Calculations on (ethylcyclopentadienyl)(pyrrolyl)ruthenium adsorbed on a full inhibitor layer of acetic acid (bound by AcOH + NH2* → C2H3O2* + NH3; 4.3 per nm²), less one molecule per cell, on a-Si3N4 with 4.3 NH2/nm² and 4.3 NH/nm² (lateral cell area: 1.16 nm²) with rev-vdW-DF2//r2SCAN+rVV10 (remark: not checked against measurements; one patch of a glass that a learned potential made; the slab has a lower form) yield an adsorption energy for molecular (undissociated) adsorption, negative if favourable of -0.90 eV. Calculations on tetrakis(dimethylamido)hafnium adsorbed on a full inhibitor layer of aniline (bound by aniline → C6H6N* + ½ H2; 1.9 per nm²), less one molecule per cell, on bare Ru(0001) surface (lateral cell area: 1.57 nm²) with r2SCAN+rVV10 (remark: not checked against measurements) yield an adsorption energy for molecular (undissociated) adsorption, negative if favourable of -3.08 eV. Calculations on (cyclopentadienyl)trimethoxohafnium adsorbed on non-crystalline Al2O3 with 7.2 surface OH groups per square nanometer (lateral cell area: 1.11 nm²) with HSE06-D3(BJ)//r2SCAN+rVV10 (remark: not checked against measurements; one patch of a glass that a learned potential made; the slab has a lower form) yield an adsorption energy for molecular (undissociated) adsorption, negative if favourable of -1.97 eV. With RPBE//r2SCAN+rVV10, we obtain for (tert-butyl)(dimethylamino)dimethylsilane adsorbed on bare Cu(111) (0.88 nm² cell) (remark: not checked against measurements) an adsorption energy for molecular (undissociated) adsorption, negative if favourable of 0.47 eV. With ωB97M-V//r2SCAN+rVV10, we obtain for Mo(CO)6 adsorbed on a full inhibitor layer of butyltrihydroxysilane (bound by Si(nBu)(OH)3 + H* → SiC4H11O2* + H2O; 2.8 per nm²) on non-crystalline SiO2 with 4.1 surface OH groups per square nanometer (lateral cell area: 1.45 nm²) (remark: not checked against measurements; one patch of a glass that a learned potential made; the slab has a lower form) an adsorption energy for molecular (undissociated) adsorption, negative if favourable of -0.72 eV. Calculations on Mo(CO)6 adsorbed on a full inhibitor layer of HCOOH (bound by HCOOH → CHO2* + ½ H2; 7.2 per nm²) on bare Mo(110) surface (lateral cell area: 1.54 nm²) with r2SCAN+rVV10 (remark: not checked against measurements) yield an adsorption energy for molecular (undissociated) adsorption, negative if favourable of -0.39 eV. Calculations on MoO2Br2 adsorbed on bare (100) face of TiN (lateral cell area: 1.16 nm²) with optB88-vdW//r2SCAN+rVV10 (remark: not checked against measurements) yield an adsorption energy for molecular (undissociated) adsorption, negative if favourable of -4.35 eV. With optB88-vdW//r2SCAN+rVV10, we obtain for MoF6 adsorbed on AlN(0001) with θ(NH2) = 0.75 and θ(NH3) = 0.25 per top-layer Al atom (lateral cell area: 1.00 nm²) (remark: not checked against measurements; includes a surface proton's move; the polar slab has an unscreened field) an adsorption energy for molecular (undissociated) adsorption, negative if favourable of -1.33 eV.